{"compound": "TiN(100) on AgAlO2(10-10)", "method": "r2SCAN+rVV10 with HSE06 band edges", "remark": "this method failed a lab check: a barrier's change between two metals on one substrate", "n-type SBH [eV]": 0.179, "p-type SBH [eV]": 2.70}
{"compound": "Fd-3m TiW(110) [bcc (110)] on I4mm BaSrTi2O6(100) [perovskite (110)]", "method": "r2SCAN+rVV10 with HSE06 band edges", "remark": "this method failed a lab check: a barrier's change between two metals on one substrate", "n-type SBH [eV]": 0.0744, "p-type SBH [eV]": 3.23}
{"compound": "P63/mmc Zr(0001) on Cc Cu2SiSe3(010)", "method": "r2SCAN+rVV10 with HSE06 band edges", "remark": "this method failed a lab check: a barrier's change between two metals on one substrate", "n-type SBH [eV]": 0.725, "p-type SBH [eV]": 0.689}
{"compound": "TaB2(0001) on AlGa3N4(010) [wurtzite (11-20)]", "method": "r2SCAN+rVV10 with HSE06 band edges", "remark": "this method failed a lab check: a barrier's change between two metals on one substrate", "n-type SBH [eV]": 0.895, "p-type SBH [eV]": 2.84}